DFT results

1. underdense amorphous InGaZnO<sub>4</sub> of density 4.75 g/cm³, O atom (bonded to 2 In and 2 Zn; to 2 In, 1 Ga and 1 Zn without the defect; 2.18 Å from the defect) at an O vacancy holding one H (charge -1; as H on metal; the missing O was bonded to 1 In, 1 Ga and 2 Zn; nearest metals Zn at 1.7 Å, Ga at 2.0 Å, Zn at 2.3 Å, In at 2.5 Å and Zn at 3.2 Å): HSE06 on r2SCAN geometries (remark: such values missed their lab check; a learned potential made the glass; it may ionize in a larger cell; metals trap two of the electrons, and in HSE06 such forms are almost never as stable as charge +1) quadrupole coupling C_Q of ¹⁷O -1.62 MHz